Computed values

Formula	Space group	Case	Theory	Calculated smallest valence-to-conduction band gap at the same k-point [eV]
Zn$_2$In$_2$As$_2$SeS	Pm	[100]–[010] shear strain: +2.25%	TASK	1.320